Calculated properties

[DFT-r2SCAN] Bi2Mg2Te5 (space group P-3m1, No. 164): conduction-band density of states effective mass = 0.65 m₀, hole DOS mass = 0.26 m₀, average hole effective mass (r2SCAN) = 0.29 m₀, minimum CB to CB+1 separation ΔE_min around the CBM = 0.49 eV, minimum directional electron effective mass = 0.22 m₀, effective electron mass mn* in the direction of largest mass = 0.31 m₀
[a calculation of effective masses (r²SCAN on HSE06's structure, without spin-orbit coupling)] Sr2CeO4 (space group Pbam): conduction-band density of states effective mass = 23.01 m₀, hole DOS mass = 3.50 m₀, avg. mh* = 4.10 m₀, minimum CB to CB+1 separation ΔE_min around the CBM = 0.00 eV, minimum directional electron effective mass = 11.52 m₀, energy of the lowest opposite-spin conduction state above the conduction band minimum = 0.00 eV
[r²SCAN+rVV10, without spin-orbit coupling, at 300 K] Cd4BeSe5 (space group I-4, No. 82): conduction-band density of states effective mass = 0.13 m₀, hole DOS mass = 1.96 m₀
[a calculation of effective masses (r²SCAN on HSE06's structure, without spin-orbit coupling)] Li2CaSiO4 (space group I-42m, No. 121): conduction-band density of states effective mass = 0.51 m₀, hole DOS mass = 3.00 m₀, avg. mh* = 3.16 m₀, minimum CB to CB+1 separation ΔE_min around the CBM = 0.64 eV, minimum directional electron effective mass = 0.51 m₀, effective electron mass mn* in the direction of largest mass = 0.52 m₀
[r²SCAN+U+rVV10, without spin-orbit coupling, at 300 K] TmCrO3 (space group Pnma): conduction-band density of states effective mass = 3.83 m₀, hole DOS mass = 8.34 m₀
[DFT-r2SCAN] SrCu2GeS4 (space group P3_221, No. 154): conduction-band density of states effective mass = 1.13 m₀, hole DOS mass = 1.41 m₀, minimum CB to CB+1 separation ΔE_min around the CBM = 0.32 eV, minimum directional electron effective mass = 0.66 m₀, effective electron mass mn* in the direction of largest mass = 0.66 m₀, energy of the lowest opposite-spin conduction state above the conduction band minimum = 0.00 eV
[r²SCAN+rVV10] BiAuW2O8 (space group C2/m, No. 12): conduction-band density of states effective mass = 3.28 m₀, hole DOS mass = 3.47 m₀, minimum CB to CB+1 separation ΔE_min around the CBM = 0.03 eV, minimum directional electron effective mass = 1.05 m₀, effective electron mass mn* in the direction of largest mass = 3.29 m₀, energy of the lowest opposite-spin conduction state above the conduction band minimum = 0.00 eV
[r²SCAN+rVV10, without spin-orbit coupling, at 300 K] Ga2TeS2 (space group I4_1md, No. 109): conduction-band density of states effective mass = 1.07 m₀, hole DOS mass = 7.42 m₀
[r²SCAN+rVV10] ZrMo2O8 (space group C2/c, No. 15): conduction-band density of states effective mass = 2.16 m₀, hole DOS mass = 6.07 m₀, minimum CB to CB+1 separation ΔE_min around the CBM = 0.11 eV, minimum directional electron effective mass = 1.27 m₀, effective electron mass mn* in the direction of largest mass = 3.33 m₀, energy of the lowest opposite-spin conduction state above the conduction band minimum = 0.00 eV
[r²SCAN+rVV10] chalcopyrite AgGaTe2: conduction-band density of states effective mass = 0.09 m₀, hole DOS mass = 0.43 m₀, minimum CB to CB+1 separation ΔE_min around the CBM = 1.27 eV, minimum directional electron effective mass = 0.09 m₀, effective electron mass mn* in the direction of largest mass = 0.10 m₀, energy of the lowest opposite-spin conduction state above the conduction band minimum = 0.00 eV
[DFT-r2SCAN] MgSn(BO3)2 (space group R-3): conduction-band density of states effective mass = 0.76 m₀, hole DOS mass = 12.57 m₀, minimum CB to CB+1 separation ΔE_min around the CBM = 2.71 eV, minimum directional electron effective mass = 0.59 m₀, effective electron mass mn* in the direction of largest mass = 1.42 m₀, energy of the lowest opposite-spin conduction state above the conduction band minimum = 0.00 eV
[DFT-r2SCAN] Cs3VSe4 (space group I-43m, No. 217): conduction-band density of states effective mass = 2.20 m₀, hole DOS mass = 4.07 m₀, minimum CB to CB+1 separation ΔE_min around the CBM = 0.00 eV, minimum directional electron effective mass = 1.47 m₀, effective electron mass mn* in the direction of largest mass = 1.47 m₀, energy of the lowest opposite-spin conduction state above the conduction band minimum = 0.00 eV
[r²SCAN, without spin-orbit coupling, at 300 K] chalcopyrite MgSnP2: conduction-band density of states effective mass = 0.18 m₀, hole DOS mass = 0.80 m₀
[r²SCAN+rVV10] Ba3MoO6 (space group R-3): conduction-band density of states effective mass = 2.91 m₀, hole DOS mass = 14.71 m₀, minimum CB to CB+1 separation ΔE_min around the CBM = 0.12 eV, minimum directional electron effective mass = 1.36 m₀, effective electron mass mn* in the direction of largest mass = 1.68 m₀, energy of the lowest opposite-spin conduction state above the conduction band minimum = 0.00 eV
[r²SCAN+rVV10, without spin-orbit coupling, at 300 K] In2TeS2 (space group Cmc2_1, No. 36): conduction-band density of states effective mass = 0.21 m₀, hole DOS mass = 4.55 m₀
[a calculation of effective masses (r²SCAN on HSE06's structure, without spin-orbit coupling)] CdAl4O7 (space group C2/c): conduction-band density of states effective mass = 0.42 m₀, hole DOS mass = 6.63 m₀, avg. mh* = 2.20 m₀, minimum CB to CB+1 separation ΔE_min around the CBM = 2.35 eV, minimum directional electron effective mass = 0.41 m₀, effective electron mass mn* in the direction of largest mass = 0.45 m₀